First-principles data

Mo (110), bare, reaction [C4H7O]* + MoOCl4 → Cl* + [C4H7O]MoOCl3* at a full inhibitor layer of butanal (bound by butanal → C4H7O* + ½ H2; 5.9 per nm²), in-plane cell area 1.54 nm² | optB88-vdW//r²SCAN+rVV10 (remark: not checked against measurements) | reaction energy (from the separated reactants to the adsorbed products): 0.27 eV
amorphous SiO2 with 4.1 F per nm², reaction BuSH → SBu* + H* (by S-H scission, opening one of the surface's Si-O bonds; BuSH = butanethiol), 1.45 nm² cell | HSE06-D3(BJ)//r²SCAN+rVV10 (remark: not checked against measurements; one patch of a glass that a learned potential made; the slab has a lower form) | reaction energy (from the separated reactants to the adsorbed products): -0.35 eV